With r²SCAN, we obtain for interstitial N at the coincidence interface of Al3Sc(111) with Ru(0001) (one solute atom per 0.87 nm², matched at 3:13 surface cells, rotated by 16.1°, Ru strained by 2.7% and 2.7%) (remark: not checked against measurements; an idealized interface, with no sites tried inside the Ru; the conductor would break within itself first) a free-surface segregation energy from an interstitial site in bulk Al3Sc (negative if bound) (solute on the Ru fracture surface) of -0.81 eV.